Computed values

| Crystal | Case | Method | Remark | Binding energy E_b of the aluminum 2p3/2 level with respect to the vacuum level of the surface without adsorbates (calibrated to one measured line) [eV] |
|---|---|---|---|---|
| pristine (0001) facet of α-phase Al2O3 | surface Al atom (bonded to 3 O, and to C of the adsorbate; 0.4 Å above the adsorbate-free surface's top heavy atom) beside intact adsorbed GaMe3, coverage 0.73 per nm² | r²SCAN ΔSCF on r²SCAN+rVV10 geometries | its lab check passed, but had no case like this; its calibration, in a metal, may not carry over; at best metastable, as a reacted form is lower | 78.67 |